DFT results

According to r²SCAN on HSE06 geometries, a N monovacancy next to a Si antisite on the N site in β-silicon nitride [P6_3/m] (charge -3, spin 1/2, on the N site with 3 Si at a mean 1.74 Å and the N site with 3 Si at a mean 1.74 Å, about C1 symmetry) has a net unpaired spin on all nitrogen atoms combined of 0.28 electrons and a net unpaired spin on all silicon atoms combined of 0.72 electrons.

According to rev-vdW-DF2, atomic carbon adsorbed as a layer on Ru(10-15) (1.35 nm² cell) (remark: the surface itself rearranges; may be far too high, as forms that rebuild the surface were set aside) has an adsorbate formation energy averaged over the layer, 14.0 nm⁻², with chemical potentials set by CH4(g) and H2(g) of 1.98 eV.